DFT results

Task: estimate the optB88-vdW result for Rh2 Sn2 Sr1 (space group P4/nmm, no. 129).
Answer: N(E) within ~0.2 eV of EF 0.579 states/eV per atom

Q: What does HSE03 give for the Ga_Zn defect (next to 4 Ru and 8 Zn) in Ag2 Ru1 Zn5 (space group C2/m, no. 12) (site fraction 1/20) (remark: doubtful: the average over energy may be far from the value at the Fermi level itself, and can even change the other way)?
A: The N(E) within ~0.4 eV of EF is 0.308 states/eV per atom.

Task: estimate the DFT-PBEsol result for the Cu_Co defect (site 2 of 2) in Co4 Rh3 (space group I4/mmm, no. 139) (site fraction 1/20).
Answer: a 2.607 angstrom, cell length c 24.55 angstrom, ⟨dNN⟩ (dopant site, 12-fold coordination) 2.558 angstrom and relative change in mean atomic volume 0.257 %

Task: estimate the MACE-MPA-0 (machine-learned potential) result for Bi1 Cu8 In6 Sb3 Sn6 (space group Pm, no. 6).
Answer: formation energy referenced to the R3m phases of Cu4In3Sn3Sb2 and Cu4In3Sn3Bi2 1.646 meV atom⁻¹

Task: estimate the DFT (r2SCAN) result for the (110) face of CsCl-type ScIr (slab thickness = 11.3 Å).
Answer: E_surf 2.00 J m⁻²

Task: estimate the DFT (r2SCAN) result for Hf1 N4 V3 (space group Pm-3m, no. 221).
Answer: computed bandgap 0.00 eV

Q: What does DFT (r2SCAN) give for a neutral Au interstitial in AuAg12In2Sn (space group P4mm) (32-atom cell, from the pure elements)?
A: The formation enthalpy is 2.26 eV.

Task: estimate the rev-vdW-DF2 result for the (100) face of P1 Ru1 S1 (space group P21/c, no. 14) (slab thickness = 16.0 Å).
Answer: computed Eg^dir 0.679 eV

Q: What does PET-MAD-S 1.6 (machine-learned potential) give for the Si_C defect (site 3 of 4) in C3 Hf2 Ti1 (space group P-3m1, no. 164) (site fraction 1/24)?
A: The substitution energy E_sub is 3.52 eV.

Task: estimate the DFT-PBEsol result for Li2 Na1 Rh3 S6 (space group R-3, no. 148) (remark: doubtful).
Answer: mean high-frequency relative permittivity 12.94 and zero-frequency electronic refractive index (directional average) 3.598

Q: What does PET-OMat-S (machine-learned potential) give for Rh3 Si1 Y2 (space group P63/mmc, no. 194)?
A: The softest optical mode frequency at q = 0 (negative if unstable) is 70.07 cm^-1.

Task: estimate the DFT (r2SCAN) result for Nb4Fe2NiPtSn4 (space group I-4).
Answer: polycrystalline transverse sound velocity 2.875 km/s and Debye characteristic temperature from elastic data 363.1 K